When a vacancy of In in bixbyite In2O3 [Ia-3] (charge +2, spin 3/2, on the In site with 6 O at a mean 2.19 Å, about C2 symmetry, nucleus: In with 6 O at 2.13 to 2.20 Å, 2.17 Å from the atom with the most spin, mean of 2 alike) is calculated with DD-PBE0 on HSE06 geometries (remark: a lower, rearranged state exists; the state is in doubt; the ground state is unsure), the NQCC of ¹¹⁵In is -120 MHz and the spin density integrated over the atom's Voronoi cell is -0.003 electrons.

We ran r2SCAN on HSE06 geometries on the vacancy-silicon pair (v_{Ga}–Si_{Ga}) in monoclinic IGZO [P2/m, No. 10] (Ga and Zn ordered in rows, charge -1, spin 1/2, about C1 symmetry, nucleus: In with 6 O at 2.09 to 2.29 Å, 4.83 Å from the atom with the most spin) (remark: this charge is never the stable one) and found that its NQCC of ¹¹⁵In is 209 MHz and its spin density integrated over the atom's Voronoi cell is 0.000 electrons.